Computed values

formula	space group	method	formation energy per atom [eV/atom]
YInAl2N4	I-4	MS1	-1.0
Ge3SSeTe4	P3m1, no. 156	rVV10	0.0
HfTi3N4	Pmmm, no. 47	DFT (PBEsol)	-1.9
Zr2Pt2GaSb	I-42d, no. 122	DFT (r2SCAN)	-1.1
GePb3C3Sn	Cm, no. 8	r2SCAN+SOC	1.1
RhNi2Mg3	P4/mmm, no. 123	MACE-MPA-0 (machine-learned potential)	-0.3
In2Ga2AsP2Sb	P2	DFT (r2SCAN)	-0.3
RbLiF2	Cmcm, no. 63	DFT (r2SCAN)	-3.0